1. gaseous Cl2⁻, doublet, anion of: chlorine: ωB97X-D3(BJ) Hirshfeld charge on each Cl atom -0.50 e, Hirshfeld spin population on each Cl atom 0.50